LiSbF2Br2 (Pmn21) by PBE0@PBE => calculated electronic band gap 4.54 eV
IrPd (P4/mmm) by r2SCAN => calculated electronic band gap 0.00 eV